Calculated properties

[GAM] Sr₅Ta₃SbO₁₅ in P3m1 (remark: doubtful: it includes the strain energy of another functional's geometry): formation energy referenced to the P-3m1 phases of Sr₅Ta₄O₁₅ and Sr₅Sb₄O₁₅ = -1.632 meV per atom